crystal & method & remark & dissociation energy at 0 K [eV] \\
\hline
gas-phase dissociation TiF3(NMe2)⁺ → TiF3⁺ + NMe2 & ωB97M-V//ωB97X-D3(BJ) & not checked against measurements & 3.69 \\
the gas-phase dissociation MoClBr2⁻ → MoBr2⁻ + Cl & ωB97M-V//ωB97X-D3(BJ) & not checked against measurements & 3.99 \\